Simulation summary

Q: What does r2SCAN+rVV10 give for the reaction C5H9O2* + H2 → tBuCOOH + H* at a full inhibitor layer of pivalic acid (bound by tBuCOOH + NH2* → C5H9O2* + NH3; 3.4 per nm²) on a-Si3N4 slab terminated by NH2 (4.3 nm⁻²) and NH (4.3 nm⁻²) (1.16 nm² cell) (remark: its edge-sharing tetrahedra may be unusually reactive; one patch of a glass that a learned potential made; the slab has a lower form)?
A: The H-Si distance of the bond formed in the reaction, in the product geometry is 1.48 Å.

Task: estimate the r2SCAN+rVV10 result for the reaction GeH3* → GeH2* + H* (decomposition of an adsorbed fragment; the group's H moves to a surface Si atom that is three or more bonds from its site, and its Ge atom bonds to a surface P atom that is two bonds from its site) at the two atoms of one dimer (Si-GeH3 and Si-H) on otherwise clean Si(001)-2×1 with one P atom at the nearest like top-layer site not bonded to the site (2.36 nm² cell) (remark: a bare dimer is flat rather than buckled in some state).
Answer: H–Si distance for the bond formed in the reaction, in the product 1.49 Å and Ge–P distance for the bond formed in the reaction, in the product 2.42 Å

Q: What does r2SCAN+rVV10 give for the reaction SiH4(g) + Cl* → H* + SiH3Cl(g) (exchange with a surface group; the two bonds swap partners) at a surface Si atom on Cl-covered Si(001)-2×1, strained by +1.5% in its plane (2.44 nm² cell)?
A: The H–Si distance for the bond formed in the reaction, in the product is 1.49 Å.

Q: What does r2SCAN+rVV10 give for the reaction SiH2Cl* → SiHCl* + H* (decomposition of an adsorbed fragment; the group's H moves to a surface Si atom that is three or more bonds from its site, and its Si atom bonds to a surface Si atom that is two bonds from its site) at the two atoms of one dimer (Si-SiH2Cl and Si-Cl) on Si(001)-2×1 surface with a single subsurface Ge atom beneath the reactive site, otherwise clean (2.36 nm² cell) (remark: a bare dimer is flat rather than buckled in some state)?
A: The H–Si distance for the bond formed in the reaction, in the product is 1.49 Å and the new Si-Si bond length in the product is 2.41 Å.

Q: What does r2SCAN+rVV10 give for the reaction C2H5O* + H2 → EtOH + H* at a full inhibitor layer of ethanol (bound by EtOH + OH* → C2H5O* + H2O; 3.4 per nm²) on amorphous SiO2 with 4.1 OH per nm² (1.45 nm² cell) (remark: one patch of a glass that a learned potential made; the slab has a lower form)?
A: The H-Si distance of the bond formed in the reaction, in the product geometry is 1.47 Å.

Task: estimate the r2SCAN+rVV10 result for the reaction H2(g) + Cl* → H* + HCl(g) (exchange with a surface group; the two bonds swap partners) at a surface Si atom on Cl-passivated Si0.75Ge0.25(001)-(2×1) strained to the Si lattice constant (−1.0%) (2.36 nm² cell) (remark: one random arrangement of the alloy).
Answer: H–Si distance for the bond formed in the reaction, in the product 1.49 Å